| formula | system | theory | remark | log10 of the rate of crossing the barrier in s⁻¹ (from the gas at 1 Torr, per free site, 25 °C) | log10 of the rate of crossing the barrier in s⁻¹ (from the gas at 1 Torr, per free site, 250 °C) | log10 of the rate of crossing the barrier in s⁻¹ (from the gas at 1 Torr, per free site, 600 °C) |
|---|---|---|---|---|---|---|
| amorphous SiO2 with 2.1 OSiMe3 and 2.1 OH per nm² | etch step (*O)3Si(OH) + HCl(g) → (*O)3SiCl + H2O(g) (HCl replacing OH), at the Si that starts bonded to O at 1.60, O at 1.61, O at 1.62 and O at 1.65 Å, whose 1.62 Å bond breaks, 1.45 nm² cell | transition-state theory on RPBE//r²SCAN+rVV10 | r2SCAN+rVV10 missed its lab check on barriers; one patch of a glass that a learned potential made; one site of one small amorphous model | -29.2 | -15.7 | -8.5 |